First-principles data

We ran DFT (r2SCAN) on Sr3CePu2N6 (C2/m) and found that its calculated Eg^dir is 0.52 eV and its calculated energy gap including spin-orbit interaction is 0.35 eV.

When CaPdIn3 (I4mm) is calculated with DFT (r2SCAN) (remark: metallic, and in good metals electrons carry most of the heat), the bulk modulus divided by modulus of rigidity is 3.48, the speed of longitudinal sound waves is 3.53 km s⁻¹, the speed of sound (transverse waves) is 1.61 km s⁻¹, the mean sound velocity vm is 1.81 km s⁻¹, the Debye temperature (ΘD) is 186 K and the lower limit of lattice thermal conductivity is 0.44 W/(m K).